Calculated properties

Ba2AgAuO4 (space group C2/m, #12) was studied in hybrid DFT (HSE06) (remark: doubtful), where its electron effective mass equals 0.55 m_e. TaRuAs (space group F-43m, #216) was studied in DFT (PBEsol) (remark: doubtful), where its electron effective mass equals 0.25 m_e. Within DFT (LDA), Li2CdGeSe2Te2 (space group Fmm2, #42) (remark: doubtful) is found to have an electron effective mass of 0.23 m_e. Sr3Ti2GeO9 (space group P-3m1, #164) was studied in DFT (r2SCAN), where its electron effective mass equals 1.01 m_e. Zn2SnSe3S (space group Cm, #8) was studied in PBEsol+U, where its electron effective mass equals 0.17 m_e. Within DFT (r2SCAN), Ag3InAl2Se6 (space group I-4, #82) is found to have an electron effective mass of 0.14 m_e. MgCu2Ga2S5 (space group Cm, #8) was studied in DFT (PBEsol), where its electron effective mass equals 0.15 m_e. Within DFT (r2SCAN), Cs2AlBr5 (space group P4/mmm, #123) is found to have an electron effective mass of 0.53 m_e. Within DFT (PBEsol), Na4BaAs2 (space group R-3m, #166) is found to have an electron effective mass of 0.08 m_e. Zr5SiN8 (space group R-3m, #166) was studied in DFT (PBEsol), where its electron effective mass equals 0.33 m_e. Within TASK, RbLiMgSe2 (space group I-4m2, #119) is found to have an electron effective mass of 0.44 m_e. Rb2KTcO4 (space group I-4) was studied in r2SCAN-L, where its electron effective mass equals 1.82 m_e.